DFT results

Crystal	Space group	Method	Remark	net spin moment [μ_B/atom]
hexagonal Mo₃BaSe₃	P6₃/m	r²SCAN	-	0.00
orthorhombic Ni₃Li₂F₈	Pmna	r²SCAN+U	the magnetic order is undecided	0.00